With r2SCAN+rVV10, we obtain for Nb₂NiTe₄ [P3̄m1] a net spin moment of 0.00 Bohr magnetons per atom. With r2SCAN, we obtain for ZrSb(210) [P2₁3] an E_vac − E_F of 4.27 eV. Calculations on K2SnP2 [Ibam] with r2SCAN+rVV10 yield a mass density of 2.79 g cm⁻³, a decomposition energy (negative if stable) of 37 meV/atom and an atomization energy per atom of 2.96 eV/atom. Calculations on Sr9Cu2Zn4O14 [C2/m] with r2SCAN yield a net spin moment of 0.00 Bohr magnetons per atom. Calculations on Ca₅Ge₃H [I4/mcm] with r2SCAN yield a modulus of rigidity (G) of 33 GPa and a Young's modulus of 80 GPa. With RPBE, we obtain for Pd₂B(101) [Pnnm] an E_surf of 1.30 J/m². With r2SCAN, we obtain for Mg₄InAl₃Cr₄S₁₆(110) [P2/m] an E_surf of 0.68 J/m². Calculations on Ti₄Zn₃Ga(010) [Pmmm] with r2SCAN yield an E_surf of 1.79 J/m². With B3LYP, we obtain for Y₈V₇SiO₃₂ [I4̄] a volume per atom of 12.0 Å³/atom. With r2SCAN, we obtain for YPd₅P [P4/mmm] a formation enthalpy of -0.78 eV/atom. Calculations on DyNi₂Si₂(103) [I4/mmm] with RPBE yield an E_ad of H using RPBE of -0.27 eV, an E_ad of S using RPBE of -1.97 eV and a ΔE_H* − ΔE_S* (RPBE) of 1.70 eV. With r2SCAN+rVV10, we obtain for PdSbAs [P213] a volume per atom of 20.4 Å³/atom. With r2SCAN, we obtain for Na₅AgO₄ [C2/m] a bulk modulus K of 57 GPa. Calculations on Ag2ZnSiS4 [Pc] with an optimally tuned hybrid with spin-orbit coupling yield a calculated E_gap of 3.46 eV. In experiments on it, the band gap is 3.28 eV (monoclinic, direct). With r2SCAN+rVV10, we obtain for Sr₂Al₂SiO₇ [P2₁] a volume per atom of 13.4 Å³/atom. Calculations on Ba3In2O6 [I4/mmm] with r2SCAN yield a mass density of 6.40 g cm⁻³, a decomposition energy (negative if stable) of -16 meV/atom and an atomization energy per atom of 4.94 eV/atom.